Calculated properties

| formula | symmetry | functional | remark | ω_max(Γ) [cm-1] |
|---|---|---|---|---|
| TaMoVCrC2 | P4mm | DFT (PBEsol) | without LO-TO splitting | 716 |